| formula | space group | system | functional | remark | result |
|---|---|---|---|---|---|
| Fe3 Mn1 Pd1 | I4mm | - | PBEsol | doubtful | D(E) averaged from about 0.2 eV below to about 0.2 eV above EF 1.140 states/eV per atom |
| Al2 Mo2 Ta1 W3 | C2 | -1.5% isotropic strain within the (001) plane | rev-vdW-DF2 | - | D(E) averaged from about 0.2 eV below to about 0.2 eV above EF 0.299 states/eV per atom |
| Ni4 U1 Zn1 | F-43m | +1.6% isotropic strain within the (001) plane | r2SCAN | - | D(E) averaged from about 0.2 eV below to about 0.2 eV above EF 0.948 states/eV per atom; E(ε) − E(0) 4.602 meV per atom; avg. in-plane stress (+ = tension) 3.569 GPa |
| F6 Fe1 Nb1 | Fm-3m | under an applied pressure of 3 GPa | r2SCAN | doubtful: the run may have ended in a false, metastable or unconverged electronic or spin state | D(E) averaged from about 0.2 eV below to about 0.2 eV above EF 0.564 states/eV per atom; spin polarisation in the vicinity of the Fermi level -100 % |